When the gas-phase ligand exchange Mo((CH3)3CN)2(N(CH3)2)2 + SiH(CH3)3 → MoH((CH3)3CN)2(N(CH3)2) + Si(CH3)3(N(CH3)2) is calculated with ωB97X-D3(BJ), the reacting Mo-N bond length in reactant 1 is 1.96 Å, the Mayer bond order in reactant 1 of the Mo–N bond involved in the reaction is 0.81, the q_Hirshfeld(Mo) in the first reactant is 0.76 e, the second reactant's reacting Si–H bond length is 1.49 Å, the Mayer bond order of the reacting Si-H bond in the second reactant is 0.94 and the Hirshfeld charge of the silicon atom in the second reactant is 0.36 e.
When a Zn atom (bonded to 4 O; 3.31 Å from the defect) at an O vacancy with one H 2.9 Å away (charge -1; as H on metal; the missing O was bonded to 1 In and 3 Zn; the metals nearest to the vacant site are Zn at 1.5 Å, Zn at 1.6 Å, Zn at 1.9 Å, In at 2.7 Å and In at 2.9 Å) in a-In-Zn-O (cation ratio In:Zn = 1:2) is calculated with LAK on r2SCAN geometries (remark: such values missed their lab check; a learned potential made the glass; metals trap two of the electrons, and in HSE06 such forms are almost never as stable as charge +1), the ⁶⁷Zn NQCC (C_Q) is 22.5 MHz.
When P on Se's site in rhombohedral Bi2Se3 [R-3m] (on the 6c site with 3 Bi neighbours at a mean 2.85 Å, in the growth that favours it most, with chemical potentials relative to the elements of 0 eV for P and -0.73 eV for Se) is calculated with r2SCAN+rVV10 with HSE06 band edges (remark: an unsure finite-size correction; not checked against measurements), the formation energy (charge +5, Fermi level at VBM) is 0.27 eV.
We ran PBEsol on r2SCAN geometries on vacancy-mediated migration of Sn in TiSi [Pnma] (substituting for Si, with an Si vacancy partner, cell setting b < c < a) (remark: not checked against measurements; activation energies built on it missed their lab check) and found that its E_m along [100] is 3.52 eV, its upper bound on the migration barrier for three-dimensional diffusion is 3.73 eV and its energy of the highest solute–vacancy exchange transition state above the lowest-energy solute–vacancy pair is 2.81 eV.
We ran collision-limit rate theory on ωB97M-V//ωB97X-D3(BJ) on the gas-phase ligand-exchange reaction ScBr3 + In(CH3)3 → Sc(CH3)Br2 + In(CH3)2Br (remark: not checked against measurements; no saddle was found, and the real rate may be far lower; the pair may be trapped as a complex) and found that its upper bound on log10(k_∞/cm³ molecule⁻¹ s⁻¹) at 100 °C is -13.8, its upper bound on log10(k_∞/cm³ molecule⁻¹ s⁻¹) at 200 °C is -12.7, its upper bound on log10(k_∞/cm³ molecule⁻¹ s⁻¹) at 300 °C is -11.9 and its upper bound on log10(k_∞/cm³ molecule⁻¹ s⁻¹) at 400 °C is -11.4.
We ran r²SCAN on the C self-interstitial complexed with the C self-interstitial in 4H-SiC [P6_3mc] (4H polytype, charge +1, Cs symmetry, atom: one of the defect's two C, with 2 C and 1 Si as neighbours) and found that its Einstein wavenumber ν̃_E in the stiffest direction with the remaining atoms held fixed is 1402 cm^-1, its middle principal Einstein frequency of the atom with the rest of the lattice held fixed is 900 cm^-1 and its Einstein wavenumber along the softest principal axis (all other atoms fixed) is 413 cm^-1.
We ran r2SCAN ΔSCF on r2SCAN+rVV10 geometries on an O atom (in a molecule with no bond to the surface; bonded to C; accepting an H bond from N) of intact adsorbed tBuCOOH on β-Si3N4(0001) with 6.0 NH2 and 6.0 NH per nm² (coverage 0.67 per nm²) (remark: not checked against measurements) and found that its core-level O 1s binding-energy shift (relative to O bonded to C in gaseous tBuCOOH) is -2.20 eV, its initial-state part of the O 1s shift (relative to O bonded to C in gaseous tBuCOOH) is -1.04 eV and its final-state (screening) part of the O 1s shift (relative to O bonded to C in gaseous tBuCOOH) is -1.16 eV.
We ran PBEsol on rescaled r2SCAN geometries on a freestanding [110]-oriented nanowire, 0.92 nm in diameter, of Nb3Al [Pm-3n] (28 atoms per unit cell, composition Al7Nb21) (remark: not checked against measurements) and found that its formation energy per atom relative to the parent bulk crystal at 0 K is 1.149 eV atom⁻¹ and its excess energy per unit nominal surface area at 0 K is 2.45 J m-2.